wurtzite aluminum nitride in P6_3mc, #186, -1.5% axial strain in the [11-20] direction / PBEsol / lowest zone-centre optic mode frequency (negative when imaginary): 230.6 cm-1 / average high-frequency dielectric constant: 4.554; vs measured: unstrained AlN (P63mc): electronic permittivity = 4.6